First-principles data

Crystal; Symmetry; Case; Method; Remark; Result
gaseous AsOBr; -; name: bromooxoarsenic; binary-encounter-Bethe (BEB) theory on G0W0 levels//ωB97X-D3(BJ); not checked against measurements; "ionization rate constant K_iz for Maxwellian electrons at T_e = 2 eV 2.3e-16 m³/s; ionization rate constant K_iz for Maxwellian electrons at T_e = 3 eV 2e-15 m³/s; ionization rate constant K_iz for Maxwellian electrons at T_e = 5 eV 1.3e-14 m³/s; ionization rate constant K_iz for Maxwellian electrons at T_e = 10 eV 6.8e-14 m³/s"
MoO2Br* dissociation to MoOBr* and O* on Mo/Si-terminated t-MoSi2(110); -; -; harmonic transition-state theory on RPBE//rev-vdW-DF2; only an estimate, as no saddle converged; "log10(k_1/s⁻¹), forward step, T = 200 °C 7.7; log10(k_1/s⁻¹), forward step, T = 300 °C 8.5; log10(k_1/s⁻¹), forward step, T = 400 °C 9.0; log10 of the backward rate constant in site⁻¹ s⁻¹ at 300 °C and unit coverages 7.0"
amorphous In-Zn-O with In:Zn = 1:1; -; "Zn atom (bonded to 4 O; 3.77 Å from the defect) at an O vacancy (charge 0; the missing O was bonded to 3 In; nearest metals In at 2.0 Å, In at 2.3 Å, In at 2.6 Å, Zn at 3.2 Å and Zn at 3.3 Å)"; r²SCAN; "such values missed their lab check; a learned potential made the glass; it may ionize in a larger cell"; "QCC C_Q for Zn-67 20.6 MHz; EFG asymmetry parameter η 0.61"
bare (10-10) face of AlN; -; "surface Al atom (bonded to H and 3 N; 0.1 Å above the adsorbate-free surface's top heavy atom) beside reacted SiH3(NMe2) (split into C2H8NSi (on Al and N) and H (on Al)), adsorbed at an areal density of 1.08/nm²"; r2SCAN on r2SCAN+rVV10 geometries; other products may be lower; "Bader atomic charge q(Al) in the electronic ground state 2.36 e; QTAIM charge of Al in the presence of the core hole, including the hole's charge 2.54 e"
trifluoroacetylacetone (enol) adsorbed on bare monoclinic ZrO2(-111); -; coverage 0.75 per nm², reacted: split into C5H4O2F3 (on Zr) and H (on O), 1 O-H bond opened; HSE06-D3//r2SCAN+rVV10; "not checked against measurements; other products may be lower"; reaction energy for chemisorption from the gas, with reaction at the surface (negative = exothermic) -2.83 eV
zinc-blende InP; F-43m; Cd on In's site next to Cd on In's site, charge -1, spin 1/2, about C2v symmetry, nucleus: Cd with 4 P at 2.54 to 2.60 Å, part of the defect, 2.6 Å from the atom with the most spin, mean of 2 alike; r2SCAN on HSE06 geometries; probably depends on the cell's size; integrated spin magnetization in the atom's Voronoi volume 0.024 electrons
Si2N2O; Cmc21; B on Si's site next to O on N's site, in its lowest form at each charge; HSEsol; "one charge would lose its carrier to a band; not checked against measurements"; "(+/0) defect level above the top of the valence band -0.03 eV; dε(+1/0)/dP, referenced to the VBM 11 meV/GPa; pressure coefficient of the energy separation from the (+1/0) level up to the CBM 48 meV/GPa"
tantalum disilicide (TaSi2); P6222; boron interstitial defect (B_{i}); r²SCAN; not checked against measurements; ΔE_f relative to the most stable B site (Si-rich limit set by E_f = 0 for a native defect) 0.65 eV
cubic indium oxide; -; titanium-nitrogen pair (Ti_{In}–N_{O}), charge +1, spin 1/2, on the In site with 6 O at a mean 2.19 Å, about C1 symmetry, nucleus: N with 1 Ti at 2.02 Å and 3 In at 2.21 to 2.50 Å, part of the defect and with the most spin; HSE; this charge is never the stable one; p-orbital spin population in the atom's PAW sphere 0.526 electrons
H/Si(100)-(2×1) at 1 ML coverage (one H on each dimerized Si); -; "band of the rock of CH2 bonded to C and Si (mixed with the symmetric Si-O stretch of O bonded to C and Si; 2 modes per cell) at the reacting site after the step Si-H* + Si(nPr)(OMe)3 → Si-Si(nPr)(OMe)2* + MeOH, 1.2 nm² surface cell"; r2SCAN+rVV10; the product may have lower forms; relative weight of the specified vibration in the band 33 %
θ-alumina; -; magnesium-hafnium pair (Mg_{Al}–Hf_{Al}), charge -1, spin 1/2, on the Al site with 6 O at a mean 1.93 Å and the Al site with 6 O at a mean 1.93 Å, about C1 symmetry, nucleus: Al with 6 O at 1.80 to 1.98 Å, 3.06 Å from the atom with the most spin; HSE; the isotropic part lacks core polarization; "smallest-magnitude principal value of the ²⁷Al hyperfine tensor 63.9 MHz; principal ²⁷Al hyperfine coupling of second-largest magnitude 64.2 MHz; largest-magnitude principal component of A(²⁷Al) 69.1 MHz"
Ge impurity at the Σ5 (210)[001] symmetric tilt grain boundary in face-centered cubic Ir; -; solute on the Ir site 0.8 Å away from the interface plane, boundary area of 0.83 nm² per solute atom; r²SCAN; "this method missed its lab check; the solute relaxes over 1 Å off that site"; E_seg vs. substitutional solute in bulk Ir (E_seg < 0: segregation favored) -0.51 eV
the reaction 3/2 Ti(N(CH3)2)2Cl2(g) + 5 Al(C2H5)3(g) → TiAl(s) + 3 Al(N(CH3)2)(C2H5)2(g) + Al(C2H5)2Cl(g) + 1/2 TiCl4(g) + 7/2 C2H4(g) + 7/2 C2H6(g); -; -; optB88-vdW//rev-vdW-DF2; this method missed its lab check, putting depositions too far uphill; "reaction energy (electronic) 0.77 eV; ΔG_rxn (200 °C, each gas at 1 bar) -2.11 eV; ΔG_rxn (300 °C, each gas at 1 bar) -2.68 eV; ΔG_rxn (400 °C, each gas at 1 bar) -3.23 eV"
gas-phase abstraction reaction of Br atoms with SiH2Cl2 to give SiHCl2 and HBr; -; -; CCSD(T)//ωB97X-D3(BJ); -; ΔH of reaction at 298 K 20.9 kJ mol⁻¹
α-cristobalite SiO2(101) with 4.9 single silanols per nm²; -; "gain peak (mostly the O-H stretch of hydrogen-bonded OH bonded to Si; the 2nd highest in wavenumber of 3 such) in the infrared difference spectrum (after less before, reacting groups only, field normal to the surface, 20 cm-1 line width) of the step O-H* + Si(nPr)(OMe)3 → O-Si(OMe)3* + C3H8, 1.6 nm² cell"; r2SCAN+rVV10; "not checked against measurements; the product may have lower forms"; increase in infrared intensity per cell (equivalent single line of the same height) 120 km/mol
Si0.5Ge0.5(100)-(2×1), with one H on each dimer atom; -; "C atom (in C4H12NSi; bonded to 3 H and C; one of 2 alike) of the adsorbed product of the step Si-H* + SiH2(NEt2)2 → Si-SiH2(NEt2)* + HNEt2, coverage 0.82 per nm²"; PBEsol ΔSCF on r2SCAN+rVV10 geometries; "not checked against measurements; one random arrangement of the alloy; the product may have lower forms"; C 1s BE shift relative to C bonded to 3 H and C in isolated gas-phase BDEAS -0.81 eV